Computed values

| Formula | Symmetry | Case | Functional | Remark | Result |
|---|---|---|---|---|---|
| ordered In0.8Ga0.2N | #119 | - | DFT (PBEsol) | - | K0 143 GPa |
| PtPd5Ni6 | Pmm2 | - | MACE-MPA-0 (machine-learned potential) | - | atomic volume 13 Å^3/atom |
| KAuSe2 | P4/mbm | - | MS1 | - | calculated direct band gap 1.612 eV |
| Hf4SnBN4 | I4/m | - | RPA@r2SCAN | - | formation energy from the elements -1.1 eV atom⁻¹ |
| Ta2WS4Se2 | #156 | - | vdW-DF3-opt2 | - | electronic DOS in a window of about ±0.2 eV centered on the Fermi energy 0.601 states/eV per atom |
| ordered ZnSe0.25Te0.5S0.25 | #8 | - | r2SCAN meta-GGA | - | atomic volume 25 Å^3/atom |
| AuPd2CoSn2 | #156 | - | HSE06 hybrid DFT | - | electronic DOS in a window of about ±0.2 eV centered on the Fermi energy 0.418 states/eV per atom |
| TiV2CrN4 | Cmmm | - | HSE06 hybrid DFT | doubtful: it includes the strain energy of another functional's geometry | formation energy from the elements -1.3 eV atom⁻¹ |
| GaBN2 | #39 | - | r2SCAN+rVV10 | - | D_calc 4.232 g/cm^3; mean nearest-neighbour (NN) spacing 1.552 angstrom; lattice constant a 5.811 angstrom; lattice parameter b 6.116 angstrom; c-axis lattice parameter 4.792 angstrom; average of the 3 shortest interatomic distances from the Ga site 1.838 angstrom |
| Ca3La6BC2Ge3 | #12 | - | DFT (PBEsol) | - | formation energy from the elements -0.3 eV atom⁻¹ |
| SrAgAs | P63/mmc | - | HSE06 hybrid DFT | - | K0 53 GPa |
| BaAgNaSe2 | #67 | on the lattice of BaAgCuSe2 | DFT (PBEsol) | - | K0 64 GPa |